DFT results

[harmonic transition-state theory on RPBE//rev-vdW-DF2] elementary step N2O* → NO* + N* on Mo(110) precovered with 2.3 cyclopentadienyl groups per nm², in-plane cell area 1.75 nm² (remark: an adsorbed state may be short-lived; it may split as it lands): log10 of the forward rate constant in s⁻¹ at 200 °C = 8.4, log10 of the forward rate constant in s⁻¹ at 300 °C = 9.2, log10 of the forward rate constant in s⁻¹ at 400 °C = 9.8
[harmonic transition-state theory on rev-vdW-DF2] reaction AlH3(N(CH3)3)* → AlH2(N(CH3)3)* + H* on Al/Ni-terminated NiAl(110) precovered with 3.2 PF3 per nm², in-plane cell area 0.94 nm² (remark: this method missed its lab check on clean surfaces' barriers; may be too fast, as any rise to the separated fragments isn't counted): log10 of the forward rate constant in s⁻¹ at 200 °C = 13.0, log10 of the forward rate constant in s⁻¹ at 300 °C = 13.0, log10 of the forward rate constant in s⁻¹ at 400 °C = 13.0, log10(reaction probability per collision from the gas) at 300 °C, site blocking by the layer ignored = 0.0
[harmonic transition-state theory on rev-vdW-DF2] dissociation of adsorbed BHOC(CH3)(CHC(CH3)(O)) into acac* and BH* on Pt(111), acac: acetylacetonate (remark: this method missed its lab check on barriers): log10 of the forward rate constant in s⁻¹ at 200 °C = 1.9, log10 of the forward rate constant in s⁻¹ at 300 °C = 3.8, log10 of the forward rate constant in s⁻¹ at 400 °C = 5.2, log10 k_b (s⁻¹ per site, unit coverages) at 300 °C = 7.9
[harmonic transition-state theory on r²SCAN+rVV10//rev-vdW-DF2] the reaction PtF6* + H* → PtF5* + HF* on Si-terminated PtSi(011) (axes b < a < c) precovered with 2.5 H per nm², 1.58 nm² cell (remark: the same calculation in rev-vdW-DF2 missed its lab check on clean surfaces' barriers; it may split as it lands; a lower path, on which other bonds change too, may exist; the path may rise further; only an estimate, as no saddle converged; may be too fast, as any rise to the separated fragments isn't counted; further bonds break past the saddle): log10(k_f/s⁻¹) at 200 °C, per site at unit coverages = 0.1, log10(k_f/s⁻¹) at 300 °C, per site at unit coverages = 2.4, log10(k_f/s⁻¹) at 400 °C, per site at unit coverages = 4.0
[harmonic transition-state theory on optB88-vdW//rev-vdW-DF2] the reaction Co(CH2CCH2)(CO)2* → Co(CH2CCH2)(CO)* + CO* on Co(0001) (remark: the same calculation in rev-vdW-DF2 missed its lab check on barriers; the saddle has no imaginary mode on a rigid slab; an earlier saddle may be higher): log10 of the forward rate constant in s⁻¹ at 200 °C = 12.8, log10 of the forward rate constant in s⁻¹ at 300 °C = 12.8, log10 of the forward rate constant in s⁻¹ at 400 °C = 12.9, log10 k_b (s⁻¹ per site, unit coverages) at 300 °C = 10.0
[harmonic transition-state theory on RPBE//rev-vdW-DF2] the reaction CO2* → CO* + O* on Ir(100) (remark: the reactant is unbound in this method, so this means little): log10 of the forward rate constant in s⁻¹ at 200 °C = 13.0, log10 of the forward rate constant in s⁻¹ at 300 °C = 13.1, log10 of the forward rate constant in s⁻¹ at 400 °C = 13.1
[harmonic transition-state theory on optB88-vdW//rev-vdW-DF2] reaction RhCp(CO)2* + H* → Rh(CO)2* + CpH* on Rh(211) precovered with 11.2 H per nm², in-plane cell area 1.78 nm² (remark: the same calculation in rev-vdW-DF2 missed its lab check on clean surfaces' barriers; an adsorbate's ring lies on the surface, and has nearly left its metal; the barrier may be too low, as DFT didn't follow the whole path; DFT didn't follow the whole path; may be too fast, as any rise to the separated fragments isn't counted): log10(k_f/s⁻¹) at 200 °C, per site at unit coverages = 4.8, log10(k_f/s⁻¹) at 300 °C, per site at unit coverages = 6.3, log10(k_f/s⁻¹) at 400 °C, per site at unit coverages = 7.3
[harmonic transition-state theory on optB88-vdW//rev-vdW-DF2] elementary step RuCl4* → RuCl3* + Cl* on NH-covered Ru(0001) with 7.9 preadsorbed NH per nm², in-plane cell area 1.02 nm² (remark: the same calculation in rev-vdW-DF2 missed its lab check on clean surfaces' barriers; no saddle, and the path may rise further; may be too fast, as any rise to the separated fragments isn't counted): log10 of the forward rate constant in s⁻¹ at 200 °C = 10.2, log10 of the forward rate constant in s⁻¹ at 300 °C = 10.8, log10 of the forward rate constant in s⁻¹ at 400 °C = 11.1, log10(reaction probability per collision from the gas) at 300 °C, site blocking by the layer ignored = 0.0